Simulation summary

Compound; System; Theory; Remark; In-plane stress along the cell's 5.21 Å edge (of the equally strained bulk crystal, positive if tensile) [GPa]; In-plane stress perpendicular to the cell's 5.21 Å edge (of the equally strained bulk crystal, positive if tensile) [GPa]; In-plane shear stress magnitude along the cell's 5.21 Å edge (of the equally strained bulk crystal) [GPa]
substrate-free ZrO2 film with a thickness of 6 cation layers, cut parallel to the (001) plane of the polar Pca21 crystal; polar axis ∥ c, biaxial strain ε = +3%, 1 × (OH⁻ on the +P face, H⁺ on the −P face) added per 28 Å² surface cell; r2SCAN+rVV10; not checked against measurements; 11.94; 10.05; 0.01